Calculated properties

We ran rVV10 on SnSe₂ (No. 166) (remark: without LO-TO splitting) and found that its highest-frequency Γ mode without LO–TO splitting is 223 cm-1.